{"formula": "Pd2GeSi", "sg": "P21/m", "xc": "LDA", "remark": "doubtful: it includes the strain energy of another functional's geometry", "enthalpy of formation [eV/atom]": -0.5}
{"formula": "ThSi2", "sg": "I41/amd, No. 141", "xc": "r2SCAN+SOC", "N(E) within ~0.2 eV of EF [states/eV per atom]": 0.648}